Computed values

- Mo$_{3}$Si (space group Pm-3n, No. 223), chemical (antisite) disorder, long-range order parameter S = 0.50, with 1 fully ordered and 0 fully disordered: GGA-PBEsol typical distance from Si to the nearest Si 2.70 Å, typical distance from Si to the nearest Mo 2.64 Å, typical distance from Mo to the nearest Mo 2.45 Å
- TiSi (space group Pnma, No. 62), Si lattice sites left vacant at random, 6% of Si sites, equivalent to 3.1 per 100 total lattice sites: GGA-PBEsol typical distance from Si to the nearest Si 2.38 Å, typical distance from Si to the nearest Ti 2.54 Å, typical distance from Ti to the nearest Ti 3.15 Å
- non-crystalline Zr$_{2}$Si, quenched from the melt: GGA-PBEsol (remark: a learned potential made the glass) typical distance from Si to the nearest Si 2.72 Å, typical distance from Si to the nearest Zr 2.66 Å, typical distance from Zr to the nearest Zr 2.98 Å
- RuSi (space group Pm-3m), randomly placed Ru atoms on Si sites, 2.8 per 100 lattice sites, or 6% of the Si sites: GGA-PBEsol typical distance from Si to the nearest Si 2.89 Å, typical distance from Si to the nearest Ru 2.48 Å, typical distance from Ru to the nearest Ru 2.87 Å